Computed values

According to HSE06 hybrid DFT, SnSi3 (100) [No. 59] (H-terminated 6.0 Å slab) has a film thickness t between the outermost non-hydrogen atom centers of 4.094 Å and a smallest separation between two non-hydrogen atoms of 2.341 Å.
At the HSE06 hybrid DFT level, GaAlZn8 [No. 12] (remark: doubtful: it relaxed to a cell whose proportions differ from the given one's by over 8%) shows a ΔE_f of 0.0 eV atom⁻¹.
According to HSE06 hybrid DFT, NiPt3 (100) [No. 139] (5.7 Å thick film) (remark: doubtful: the cells may be in different spin or electronic states, so their differences needn't come from the stated change) has a magnetization M of 0.5 Bohr magnetons per atom.
At the r2SCAN meta-GGA level, a neutral selenium vacancy (next to 1 Sn and 2 Ta) in Sn2TaS4Se2 [No. 1] (vs. pure elements, 36 atoms/cell) (remark: doubtful: it includes the strain energy of another functional's geometry) shows a formation energy E_f of 1.7 eV.
At the OFR2 level, a neutral C interstitial in Pt3Au2 [P-3m1] (35-atom cell, Au-rich) (remark: doubtful: it includes the strain energy of another functional's geometry) shows a formation energy E_f of 0.7 eV.
According to MS-B86bl, a neutral cadmium vacancy (site 1 of 6) in Cd2SeTe [No. 25] (24-atom supercell) (remark: doubtful: the moment doesn't fit the electron count, so bands are partly filled on this k-mesh) has a total magnetic moment per cell of 1.482 μB and a maximum atom-resolved spin moment of 0.173 μB.
At the HSE06 hybrid DFT level, an ultrathin sheet of BiSb3Se4Te2 shows an ionization potential of 6.0 eV.
According to DFT-LDA, Pt2Pd2Fe [No. 8] has a magnetization M of 0.8 Bohr magnetons per atom.
At the DFT (PBEsol) level, a neutral germanium vacancy in Mg4BaGe2Si [No. 123] (vs. pure elements, 32 atoms/cell) shows a formation energy E_f of 1.8 eV.
According to r2SCAN+rVV10, the (100) surface of Co4Cu [I4/m] (8.2 Å film) has a magnetization M of 1.5 Bohr magnetons per atom.
According to DFT (PBEsol), a neutral B interstitial in NbPt3 [I4/mmm] (36-atom cell, Pt-rich) has a formation energy E_f of 1.1 eV.
At the r2SCAN meta-GGA level, the (010) surface of Y2ScAu [Imm2] (12.7 Å film) shows a surface energy γ of 1.0 J/m2.
According to DFT-LDA, Pb2SrF6 (110) [No. 71] (10.1 Å thick film) has an ionization potential of 7.0 eV.
According to r2SCAN+rVV10, Ni2Ti13 (010) [No. 2] (12.8 Å thick film) (remark: doubtful: it includes the strain energy of another functional's geometry) has a surface energy γ of 2.4 J/m2.
According to DFT (PBEsol), the (001) surface of NiAu6Cu5 [Immm] (11.9 Å film) has a surface energy γ of 1.4 J/m2.
According to SOGGA, BiIn2SbTe4 [No. 10] has a computed E_LUMO − E_HOMO of 0.000 eV.